First-principles data

DFT (PBEsol) predicts that a (100)-oriented InAu3Sb2 surface (space group I4/mmm) (7.9 Å thick) has a surface energy of 0.8 J/m².

DFT (PBEsol) gives a (100)-oriented sodium nickel oxide surface (space group Pmmn) (5.6 Å thick) a surface energy of 2.1 J/m².